{"compound": "MnAlTe4", "space_group": "#10", "method": "PBEsol+DMFT", "calculated band-gap energy [eV]": 0.0}
{"compound": "Ge3NO4F3", "space_group": "#146", "method": "HSEsol", "calculated band-gap energy [eV]": 2.8}
{"compound": "Ru2CoAg", "space_group": "P3m1", "system": "(11-20) surface, 4.0 Å film", "method": "r²SCAN", "calculated band-gap energy [eV]": 0.0}
{"compound": "Sb4As2Te3Se", "space_group": "Cm", "method": "HSE06+D3(BJ)", "calculated band-gap energy [eV]": 0.0}
{"compound": "La3Ni2Si3(110) slab", "space_group": "#63", "system": "7.6-Å-thick slab", "method": "HSE06", "calculated band-gap energy [eV]": 0.0}
{"compound": "Mg4YPt2(001) slab", "space_group": "#136", "system": "8.9-Å-thick slab", "method": "HSE06", "calculated band-gap energy [eV]": 0.0}
{"compound": "RaCa2As2", "space_group": "P-3m1", "system": "(11-20) surface, 9.7 Å film", "method": "MS0", "calculated band-gap energy [eV]": 1.4}
{"compound": "Sc2CoSi2(010) slab", "space_group": "#12", "system": "5.9-Å-thick slab", "method": "PBEsol", "calculated band-gap energy [eV]": 0.0}
{"compound": "NbW2Ge2Si4", "space_group": "#107", "method": "HSE06", "calculated band-gap energy [eV]": 0.0}
{"compound": "Y2NiAs2", "space_group": "P63/mmc", "system": "(11-20) surface, 4.0 Å film", "method": "PBEsol+DMFT", "calculated band-gap energy [eV]": 0.4}
{"compound": "PuAs", "space_group": "#225", "method": "BEEF-vdW", "calculated band-gap energy [eV]": 0.0}
{"compound": "Ti2MoWGe4Si4", "space_group": "#21", "method": "HISS", "calculated band-gap energy [eV]": 0.0}
{"compound": "SnGeSi4", "space_group": "I-4m2", "system": "(100) surface, 8.0 Å film, hydrogen-capped", "method": "r²SCAN", "calculated band-gap energy [eV]": 1.1}
{"compound": "Nb4GaSb2(101) slab", "space_group": "#140", "system": "11.2-Å-thick slab", "method": "r²SCAN", "calculated band-gap energy [eV]": 0.0}
{"compound": "FeAuSb4(010) slab", "space_group": "#14", "system": "12.8-Å-thick slab", "method": "PBEsol+DMFT", "calculated band-gap energy [eV]": 0.0}
{"compound": "AgZn2AlSe4", "space_group": "#121", "method": "HISS", "calculated band-gap energy [eV]": 2.6}
{"compound": "Pt2Ga2Al(10-10) slab", "space_group": "#164", "system": "11.0-Å-thick slab", "method": "HSE12", "calculated band-gap energy [eV]": 0.0}
{"compound": "Mg3RuPd2Sn3(10-10) slab", "space_group": "#189", "system": "19.7-Å-thick slab", "method": "vdW-DF2", "calculated band-gap energy [eV]": 0.0}
{"compound": "Hf2PbC", "space_group": "P63/mmc", "method": "HSE06", "calculated band-gap energy [eV]": 0.0}
{"compound": "WCo", "space_group": "#166", "method": "PBEsol+DMFT", "calculated band-gap energy [eV]": 0.0}
{"compound": "Ta2NbV3Ge4", "space_group": "#38", "method": "r²SCAN", "calculated band-gap energy [eV]": 0.0}
{"compound": "Sr2BeP2(100) slab", "space_group": "#36", "system": "5.9-Å-thick slab", "method": "HSEsol+SOC", "calculated band-gap energy [eV]": 1.5}
{"compound": "GaAl3N3As", "space_group": "P3m1", "method": "rev-vdW-DF2", "calculated band-gap energy [eV]": 0.0}
{"compound": "Zn6SiGe2O12", "space_group": "#1", "method": "PBEsol", "calculated band-gap energy [eV]": 2.3}
{"compound": "W2MoGe3Si3", "space_group": "I4mm", "method": "HSE06", "calculated band-gap energy [eV]": 0.0}
{"compound": "Hf2NbAg", "space_group": "#123", "method": "OFR2", "calculated band-gap energy [eV]": 0.0}
{"compound": "Sr2IrBiO6", "space_group": "#2", "method": "HSEsol", "remark": "not the ground state; doubtful", "calculated band-gap energy [eV]": 0.7}
{"compound": "LaFeF6", "space_group": "#225", "method": "EV93", "calculated band-gap energy [eV]": 1.9}
{"compound": "Nb2GaC MAX phase", "space_group": "P63/mmc", "system": "(11-20) surface, 6.2 Å film", "method": "HSE06", "calculated band-gap energy [eV]": 0.0}
{"compound": "Zr6MoWN12", "space_group": "#8", "method": "PBEsol", "calculated band-gap energy [eV]": 1.5}
{"compound": "Cu4Zn2Ge2SeS3Te4", "space_group": "#8", "method": "LDA", "calculated band-gap energy [eV]": 0.0}
{"compound": "Ba2TiSe4", "system": "film, in (100) orientation,, ~7 Å thick, indexed on the ordered crystal's axes, outermost Se replaced by S", "method": "HISS", "calculated band-gap energy [eV]": 0.8}